Crystal  Space group  System  Theory  Remark  Result
the gas-phase ion-pair formation e⁻ + ZnEt2(PMe3) → ZnEt(PMe3)⁺ + C2H5⁻ + e⁻  -  -  r2SCAN-D4//ωB97X-D3(BJ)  not checked against measurements  thermochemical reaction threshold ΔE(0 K) 7.45 eV
monoclinic Ga2O3  -  gallium-site vacancy neighboring an interstitial hydrogen atom, lowest-energy configuration for each charge state  HSE  the supercell may bias an open shell's anisotropy; not checked against measurements  ∂E^f/∂ε_biax, (001) plane, tensile ε > 0, q = -1, E_F = VBM 153 meV/%; dE_f/dε (uniaxial stress ∥ [100], tensile ε > 0, q = -1, E_F = E_VBM) 2 meV/%
the gas-phase reaction [ZnI2]2 → 2 ZnI2  -  -  a collision-limit estimate on ωB97M-V//PBE0-D3(BJ)  not checked against measurements  upper limit of log10 k∞ (k∞ in s⁻¹) at 200 °C 8.3; upper limit of log10 k∞ (k∞ in s⁻¹) at 300 °C 9.8; upper limit of log10 k∞ (k∞ in s⁻¹) at 400 °C 10.8
N interstitial at the Σ3 (111)[1-10] symmetric tilt grain boundary of CsCl-type NiAl  -  solute coverage 7.04 atoms/nm²  LAK + Landauer transport  the same calculation in r2SCAN missed its lab check on pure metals' clean boundaries; may not be converged  Δγ_GB (specific resistance change from the clean GB) 0.322 fΩ m²; RA 1.04 fΩ m²; mean electron reflection probability 52.8 %; specific Landauer conductance (per unit area) 0.5083 ×10¹⁵ S/m²
unmodified (001) face of monoclinic-phase HfO2  -  etch step *Hf + *OH + HF(g) → *Hf-F + H2O(g) (HF turning OH into H2O; once the site has reacted with 1 HF), cell area 1.06 nm²  HSE06-D3(BJ)//r2SCAN+rVV10  not checked against measurements; the surface is metastable, as it has a lower form  reactant adsorption energy before reaction (negative means binding) -0.70 eV; overall reaction energy, separated reactants to separated products 1.17 eV; ΔE_rxn (separated reactants → separated products, most favourable site found) -0.03 eV; ΔE_rxn (separated reactants → adsorbed products, before desorption) -0.64 eV
SiMe3(NHSiMe3) adsorbed on bare monoclinic ZrO2(-111)  -  coverage 0.75 per nm², reacted: split into SiC3H9 (on O) and SiC3H10N (on Zr), 1 Si-N bond opened  rev-vdW-DF2//r2SCAN+rVV10  not checked against measurements; other products may be lower  reactive adsorption energy relative to the gas-phase molecule (negative = exothermic) -1.75 eV
aqueous wet-etch step in which HF breaks the Si-Cl bond of SiH(SiH3)2-Cl (a cluster model for silicon previously etched with a halogen)  -  associative pathway, 3 additional explicit waters, etchant concentration 1 mol/L  r2SCAN-D4/SMD//B3LYP-D4  this method missed its lab check  free energy of activation ΔG_act (25 °C, max. rise from reactants or any prior minimum) 32.3 kJ/mol; base-10 logarithm of the per-bond Eyring rate in s⁻¹ at 25 °C and an etchant concentration of 1 mol L⁻¹ 7.1
β-Si3N4 (0001) with surface densities of 6.0 nm⁻² for NH2 and 6.0 nm⁻² for NH  -  C atom (in a molecule with no bond to the surface; bonded to 2 O and C) of intact adsorbed acetic acid, 0.67 nm⁻² coverage  HSE06 ΔSCF on r2SCAN+rVV10 geometries  its lab check passed, but had no case like this; less sure, as electrons probably drifted into a level that the hole pulls down  binding energy E_b of the carbon 1s level with respect to the vacuum level of the surface without adsorbates (calibrated to one measured line) 293.12 eV
La- and Nb-codoped o-ZrO2 (Pca2₁), La at 6.25% and Nb at 6.25% of the cation sublattice  -  zero external stress, single Zr28La2Nb2O64 SQS cell, concerted ferroelectric switching via tetragonal geometry  r2SCAN+rVV10  -  mean anion shift relative to the cation sublattice 0.558 Å; path-averaged dynamical charge of the anion -1.98 e
SiH3N(C(CH3)(NCH3))(CH3) adsorbed on a cobalt/silicon-terminated CoSi(100) slab  -  -  detailed balance with unit sticking on optB88-vdW//rev-vdW-DF2  the same calculation in rev-vdW-DF2 missed its lab check on binding energies; some starts fell apart, so it may be short-lived  log₁₀ of the desorption rate coefficient in s⁻¹ at 200 °C -7.1; log₁₀ of the desorption rate coefficient in s⁻¹ at 300 °C -2.3; log₁₀ of the desorption rate coefficient in s⁻¹ at 400 °C 1.0
LiNbO3  R3c, no. 161  LiNbO3 structure, under uniaxial compressive stress along [0001]  RPBE  past the first instability in r2SCAN  compressive Cauchy stress at a compressive strain of 30% 58.2 GPa
A-type La2O3  -  substitutional scandium on the lanthanum site  r²SCAN  this charge state isn't settled  shortest Sc–O bond length, q = -2 2.00 Å; displacement of Sc from the lattice site in charge state -2 0.47 Å
SiCl2CH2CHCH2* → CH2CHCH2* + SiCl2* on Si-terminated PtSi(011) (lattice parameters b < a < c)  -  -  harmonic transition-state theory on optB88-vdW//rev-vdW-DF2  the same calculation in rev-vdW-DF2 missed its lab check on barriers  log10 k_fwd (s⁻¹) at 200 °C 1.9; log10 k_fwd (s⁻¹) at 300 °C 4.1; log10 k_fwd (s⁻¹) at 400 °C 5.7; log10 of the site-normalized backward rate constant in s⁻¹ at unit coverages, 300 °C 5.8
the third transition state in the aqueous cleavage of the Si-O bond of Si(OH)3-OSi(OH)3 (a cluster model of SiO2) by acid hydrolysis with H3O⁺  -  4 further explicit waters, etchant at 1 mol/L, associative path; at this point: H transfer  B3LYP-D4/C-PCM  a structure keeps a stray imaginary mode  interatomic distance r(Si-O) for the bond to the departing group 1.923 Å; imag. freq. (abs. value) 540 1/cm
reaction Si2H6* + Cl* → SiH3SiH2* + HCl* on Ni-terminated δ-Ni2Si(100) (axes b < a < c)  -  -  r2SCAN+rVV10//rev-vdW-DF2  not checked against measurements; a bond is so stretched that an adsorbate may be little more than its pieces  ΔE_rxn (species adsorbed separately) 1.02 eV
first intermediate in the aqueous cleavage of the Si-O bond of Si(CH(CH3)2)(OH)2-OSiH3 (a cluster model of a low-k film or a silane's monolayer) by HF with H3O⁺  -  3 further explicit waters, etchant at 1 mol/L, its parts already together, associative path; at this point: adduct  ωB97M-V/SMD//B3LYP-D4  -  Wiberg bond index of the Si–O bond to the leaving group 0.71; intrinsic atomic orbital (IAO) charge on the Si center 1.81 e; intrinsic atomic orbital (IAO) charge of the departing oxygen -1.01 e; Wiberg bond index (WBI) for the new Si-F bond 0.51